Computed values

| Compound | Method | Remark | Thermochemical threshold E$_{th}$(0 K) [eV] |
|---|---|---|---|
| gas-phase dissociative ionization e⁻ + ZnEt(vinyl) → ZnEt⁺ + C2H3 + 2 e⁻ | PBE0-D3(BJ)//ωB97X-D3(BJ) | not checked against measurements | 10.25 |
| gas-phase electron-impact dissociative ionization MoH$_{2}$ + e⁻ → H⁺ + MoH + 2e⁻ | PBE0-D3(BJ)//ωB97X-D3(BJ) | not checked against measurements | 15.94 |
| the gas-phase dissociative electron attachment e⁻ + Si(tBu)Cl3 → SiCl3⁻ + tBu | ωB97M-V//ωB97X-D3(BJ) | not checked against measurements | 0.70 |
| gas-phase dissociative electron attachment e⁻ + GaH(OiPr) → GaH + OiPr⁻ | PBE0-D3(BJ)//ωB97X-D3(BJ) | not checked against measurements | 0.72 |